Simulation summary

Compound	Symmetry	System	Theory	Remark	Result
tetragonal CuBe<sub>2</sub>GaTe<sub>4</sub>	I-4	-	r2SCAN meta-GGA	-	magnetization M 0.00 μB per atom
Bi3AsTe6	R3m	(0001) surface	r²SCAN+rVV10	-	specific surface energy 0.16 J/m2
monoclinic Ca<sub>2</sub>Zn(PO<sub>4</sub>)<sub>2</sub>	C2/m	-	an optimally tuned hybrid (PBE-based, with a spin-orbit correction)	-	calculated lowest direct band gap minus fundamental band gap from the optimally tuned hybrid 0.43 eV
tetragonal Ti<sub>4</sub>AlGe<sub>7</sub>	I-4m2	-	r²SCAN+rVV10, for its lowest face	-	surface formation energy per unit area 1.47 J/m2; WF 4.27 eV
K2Te3	Pnma	-	r²SCAN+rVV10	-	shear modulus 10 GPa; Young's modulus (Y) 25 GPa
monoclinic Mg<sub>2</sub>MnNb<sub>2</sub>O<sub>8</sub>	C2/c	-	r²SCAN+U	-	calculated smallest direct gap 2.92 eV; calculated SOC-corrected band gap 2.89 eV
Pr3Ag4Sn4	Immm	(121) surface	RPBE	-	DFT (RPBE) adsorption energy for N* -0.29 eV
monoclinic Y<sub>15</sub>WO<sub>18</sub>(O<sub>2</sub>)<sub>7</sub>	Cm	-	r2SCAN meta-GGA	the magnetic order is undecided	maximum magnetic moment on an individual atom 0.33 Bohr magnetons; spontaneous magnetization 0.02 T; magnetic energy difference ΔE = E<sub>other</sub> − E<sub>FM</sub> (lowest-energy other order) 0.0 meV per magnetic atom